Calculated properties

amorphous HfO2 with 6.7 OH per nm², reaction O-H* + HfCpCl3 → O-Hf(C5H5)Cl2* + HCl (HfCpCl3 = trichloro(cyclopentadienyl)hafnium) at a full inhibitor layer of butanethiol (bound by BuSH + OH* → C4H9S* + H2O; 3.3 per nm²), less one molecule per cell,, 1.19 nm² cell, gas at 10 Pa by transition-state theory on r2SCAN+rVV10 (remark: not checked against measurements; one patch of a glass that a learned potential made; with estimated vibrations) -> Arrhenius activation energy of the reaction from the adsorbed state (250 °C) 0.89 eV, log10 of the prefactor of the reaction from the adsorbed state in s⁻¹ (250 °C) 13.1, log10 of the rate constant of the reaction from the adsorbed state in s⁻¹ (250 °C) 4.5, log10 of the reverse rate constant in s⁻¹ (250 °C) 11.0, Arrhenius activation energy of desorption of the gaseous product (250 °C) 0.30 eV, log10 of the prefactor of desorption of the gaseous product in s⁻¹ (250 °C) 15.1
bare (111) face of copper, reaction [C4H9S]* + CoCp(CO)2 → C5H5* + [C4H9S]Co(CO)2 (CoCp(CO)2 = dicarbonyl(cyclopentadienyl)cobalt) at a full inhibitor layer of butanethiol (bound by BuSH → C4H9S* + ½ H2; 6.1 per nm²), A = 1.48 nm², P = 10 Pa by transition-state theory on optB88-vdW//r2SCAN+rVV10 (remark: not checked against measurements; an inhibitor lifts off the surface, over an unknown barrier; from a constrained structure, not a true saddle; its electronic state is in doubt; with estimated vibrations) -> Arrhenius activation energy of the reaction from the adsorbed state (250 °C) 3.56 eV, log10 of the rate constant of the reaction from the adsorbed state in s⁻¹ (250 °C) -21.7, log10 of the reaction probability per collision (250 °C) -34.9
methylated amorphous SiO2 (a model of SiOCH), with 2.8 Si-CH3 and 1.4 OH per nm², carrying the product of O-H* + Ru(dmpd)2 → O-Ru(dmpd)* + Hdmpd, reaction Ru(dmpd)* + H2 → RuH* + Hdmpd, 1.45 nm² cell, gas at 10 Pa by transition-state theory on rev-vdW-DF2//r2SCAN+rVV10 (remark: not checked against measurements; a spin crossing wasn't calculated; one patch of a glass that a learned potential made; the precursor's own reaction is doubtful; the slab may have a lower form) -> Arrhenius activation energy of the reaction from the adsorbed state (250 °C) 0.26 eV, log10 of the rate constant of the reaction from the adsorbed state in s⁻¹ (250 °C) 10.1, log10 of the reverse rate constant in s⁻¹ (250 °C) 12.4, log10 of the forward rate per site in s⁻¹, ignoring the reverse reaction (250 °C) 3.1
clean (100)-oriented TiN surface, reaction MoCl5 → MoCl4* + Cl* at a full inhibitor layer of acetone (bound by acetone → C3H5O* + ½ H2; 3.4 per nm²), less one molecule per cell,, A = 1.78 nm², P = 10 Pa by transition-state theory on r2SCAN+rVV10 (remark: not checked against measurements; from a constrained structure, not a true saddle; with estimated vibrations) -> Arrhenius activation energy of the reaction from the adsorbed state (400 °C) 1.00 eV, log10 of the prefactor of the reaction from the adsorbed state in s⁻¹ (400 °C) 13.2, log10 of the rate constant of the reaction from the adsorbed state in s⁻¹ (400 °C) 5.7, log10 of the reverse rate constant in s⁻¹ (400 °C) 12.0, log10 of the forward rate per site in s⁻¹, ignoring the reverse reaction (400 °C) 4.1
β-Si3N4(0001) with 6.0 OH and 6.0 NH per nm², carrying the product of Ru(chd)(CO)3 → Ru(chd)(CO)2* + CO, reaction Ru(chd)(CO)2* + H2 → Ru(chd)(CO)2(H2) (which leaves the surface), A = 1.50 nm², P = 10 Pa by transition-state theory on r2SCAN+rVV10 (remark: not checked against measurements; the reference surface relaxed to a lower form; the slab has a lower form) -> Arrhenius activation energy of the reaction from the adsorbed state (250 °C) 0.42 eV, log10 of the prefactor of the reaction from the adsorbed state in s⁻¹ (250 °C) 12.3, log10 of the rate constant of the reaction from the adsorbed state in s⁻¹ (250 °C) 8.3, log10 of the reverse rate constant in s⁻¹ (250 °C) 8.2, Arrhenius activation energy of desorption of the gaseous product (250 °C) 0.50 eV, log10 of the prefactor of desorption of the gaseous product in s⁻¹ (250 °C) 17.7
adsorbate-free (010) face of NiSi (Miller indices referred to the Pnma cell with b shortest), reaction Ru(EtCp)2 → Ru(EtCp)* + EtCp* (Ru(EtCp)2 = bis(ethylcyclopentadienyl)ruthenium) at a full inhibitor layer of aniline (bound by aniline → C6H6N* + H*; 2.7 per nm²), less one molecule per cell,, A = 1.13 nm², P = 10 Pa by transition-state theory on r2SCAN+rVV10 (remark: not checked against measurements; crowded by its periodic images; from a constrained structure, not a true saddle; the slab has a lower form; with estimated vibrations) -> Arrhenius activation energy of the reaction from the adsorbed state (250 °C) 1.03 eV, log10 of the prefactor of the reaction from the adsorbed state in s⁻¹ (250 °C) 13.0, log10 of the rate constant of the reaction from the adsorbed state in s⁻¹ (250 °C) 3.1
bare W(110), reaction Ru(tmm)(CO)3 → Ru(tmm)(CO)2* + CO* (Ru(tmm)(CO)3 = tricarbonyl(trimethylenemethane)ruthenium) at a full inhibitor layer of aniline (bound by aniline → C6H6N* + ½ H2; 2.7 per nm²), 1.48 nm² cell, gas at 10 Pa by transition-state theory on rev-vdW-DF2//r2SCAN+rVV10 (remark: not checked against measurements; with estimated vibrations) -> Arrhenius activation energy of the reaction from the adsorbed state (250 °C) 0.29 eV, log10 of the rate constant of the reaction from the adsorbed state in s⁻¹ (250 °C) 7.7, log10 of the reverse rate constant in s⁻¹ (250 °C) 4.1, log10 of the forward rate per site in s⁻¹, ignoring the reverse reaction (250 °C) -1.0
bare Rh(111), reaction [C4H9S]* + Hf(NMe2)4 → NMe2* + [C4H9S]Hf(NMe2)3 (Hf(NMe2)4 = tetrakis(dimethylamido)hafnium) at a full inhibitor layer of butanethiol (bound by BuSH → C4H9S* + ½ H2; 7.0 per nm²), less one molecule per cell,, 0.99 nm² cell, gas at 10 Pa by transition-state theory on r2SCAN+rVV10 (remark: not checked against measurements; a surface atom is drawn up, over an unknown barrier; an inhibitor lifts off the surface, over an unknown barrier; from a constrained structure, not a true saddle; r2SCAN+rVV10's magnetism here may be an artefact; the reference layer relaxed to a lower form; with estimated vibrations) -> Arrhenius activation energy of the reaction from the adsorbed state (250 °C) 3.69 eV, log10 of the prefactor of the reaction from the adsorbed state in s⁻¹ (250 °C) 8.5, log10 of the rate constant of the reaction from the adsorbed state in s⁻¹ (250 °C) -27.1, log10 of the reaction probability per collision (250 °C) -41.1
O-MoO2Br*-bearing amorphous MoO3 surface (4.1 OH per nm², representing native MoOx) formed by O-H* + MoO2Br2 → O-MoO2Br* + HBr, reaction MoO2Br* + H2 → MoHO2* + HBr, A = 1.46 nm², P = 10 Pa by transition-state theory on r2SCAN+rVV10 (remark: not checked against measurements; one patch of a glass that a learned potential made; the precursor's own reaction is doubtful) -> Arrhenius activation energy of the reaction from the adsorbed state (250 °C) 1.21 eV, log10 of the prefactor of the reaction from the adsorbed state in s⁻¹ (250 °C) 9.5, log10 of the rate constant of the reaction from the adsorbed state in s⁻¹ (250 °C) -2.2, log10 of the reverse rate constant in s⁻¹ (250 °C) 10.5, Arrhenius activation energy of desorption of the gaseous product (250 °C) 0.28 eV, log10 of the prefactor of desorption of the gaseous product in s⁻¹ (250 °C) 14.8
bare Ru(0001), reaction C3H8N* + H2O → NMe3 + OH* at a full inhibitor layer of trimethylamine (bound by NMe3 → C3H8N* + ½ H2; 3.2 per nm²), 1.57 nm² cell, gas at 10 Pa by transition-state theory on rev-vdW-DF2//r2SCAN+rVV10 (remark: r2SCAN+rVV10 missed its lab check on layers' densities and losses; includes a rearrangement of the surface) -> Arrhenius activation energy of the reaction from the adsorbed state (250 °C) 0.89 eV, log10 of the rate constant of the reaction from the adsorbed state in s⁻¹ (250 °C) 3.2
bare (0001) face of cobalt, reaction CoCp(CO)2 → Co(C5H5)(CO)* + CO* (CoCp(CO)2 = dicarbonyl(cyclopentadienyl)cobalt) at a full inhibitor layer of (dimethylamino)trimethylsilane (bound by SiMe3(NMe2) → SiC5H14N* + ½ H2; 2.0 per nm²), A = 1.47 nm², P = 10 Pa by transition-state theory on rev-vdW-DF2//r2SCAN+rVV10 (remark: not checked against measurements; from a constrained structure, not a true saddle; with estimated vibrations) -> Arrhenius activation energy of the reaction from the adsorbed state (250 °C) 0.44 eV, log10 of the rate constant of the reaction from the adsorbed state in s⁻¹ (250 °C) 8.9, log10 of the reverse rate constant in s⁻¹ (250 °C) 7.6, log10 of the forward rate per site in s⁻¹, ignoring the reverse reaction (250 °C) 4.2
amorphous Al2O3 at 7.2 OH·nm⁻² bearing the O-Ru(EtCp)* species left when Ru(EtCp)(NC4H4) reacts with O-H* and loses its pyrrolyl ligand as pyrrole, reaction Ru(EtCp)* + H2 → RuH(EtCp)* + H* (with that H on an atom that held the fragment), A = 1.11 nm², P = 10 Pa by transition-state theory on HSE06-D3(BJ)//r2SCAN+rVV10 (remark: not checked against measurements; one patch of a glass that a learned potential made; the precursor's own reaction is doubtful; the reference surface relaxed to a lower form; the slab has a lower form) -> Arrhenius activation energy of the reaction from the adsorbed state (250 °C) 1.00 eV, log10 of the rate constant of the reaction from the adsorbed state in s⁻¹ (250 °C) 3.5, log10 of the reverse rate constant in s⁻¹ (250 °C) 12.8, log10 of the forward rate per site in s⁻¹, ignoring the reverse reaction (250 °C) -5.0
amorphous WO3 with 4.1 OH per nm² (a model of tungsten's native oxide), reaction Mo(PhEt)2 → Mo(PhEt)* + PhEt (Mo(PhEt)2 = bis(ethylbenzene)molybdenum), 1.46 nm² cell, gas at 10 Pa by transition-state theory on optB88-vdW//r2SCAN+rVV10 (remark: r2SCAN+rVV10 missed its lab check on sticking probabilities; a lower path may exist; an electron probably moves on adsorption; an upper limit; from a constrained structure, not a true saddle; its electronic state is in doubt; one patch of a glass that a learned potential made; the adsorbed molecule is an ion; with estimated vibrations) -> Arrhenius activation energy of the reaction from the adsorbed state (250 °C) 0.95 eV, log10 of the rate constant of the reaction from the adsorbed state in s⁻¹ (250 °C) 1.9
disordered RuO2 layer on Ru(0001), with 3.8 OH per nm² (a model of ruthenium's native oxide), reaction [C4H9S]* + MoCl5 → Cl* + [C4H9S]MoCl4 at a full inhibitor layer of butanethiol (bound by BuSH + OH* → C4H9S* + H2O; 3.8 per nm²), less one molecule per cell,, 1.57 nm² cell, gas at 10 Pa by transition-state theory on r2SCAN+rVV10 (remark: not checked against measurements; from a constrained structure, not a true saddle; one patch of a glass that a learned potential made; the adsorbed precursor is ionized, so this holds only at about one per cell; the reference layer relaxed to a lower form; with estimated vibrations) -> Arrhenius activation energy of the reaction from the adsorbed state (400 °C) 0.19 eV, log10 of the prefactor of the reaction from the adsorbed state in s⁻¹ (400 °C) 11.0, log10 of the rate constant of the reaction from the adsorbed state in s⁻¹ (400 °C) 9.6
Si(100)-(2×1), with one H on each dimer atom, carrying the product of Mo(PhEt)2 → Mo(PhEt)* + PhEt (with further changes of bonds), reaction MoH2(PhEt)* + H2 → MoH2(H2)* + PhEt, 1.18 nm² cell, gas at 10 Pa by transition-state theory on optB88-vdW//r2SCAN+rVV10 (remark: not checked against measurements; a lower path may exist; the precursor's own reaction is doubtful; the products lie above the transition state) -> Arrhenius activation energy of the reaction from the adsorbed state (250 °C) 1.76 eV, log10 of the rate constant of the reaction from the adsorbed state in s⁻¹ (250 °C) -5.7, log10 of the reaction probability per collision (250 °C) -23.8
Si0.5Ge0.5(100)-(2×1), with one H on each dimer atom, reaction Ge-H* + SiH3Cl → Ge-Cl* + SiH4, 1.22 nm² cell, gas at 10 Pa by transition-state theory on optB88-vdW//r2SCAN+rVV10 (remark: r2SCAN+rVV10 missed its lab check on sticking probabilities; one random arrangement of the alloy) -> Arrhenius activation energy of the reaction from the adsorbed state (250 °C) 1.39 eV, log10 of the rate constant of the reaction from the adsorbed state in s⁻¹ (250 °C) -1.0, log10 of the reverse rate constant in s⁻¹ (250 °C) -0.8, log10 of the reaction probability per collision (250 °C) -13.9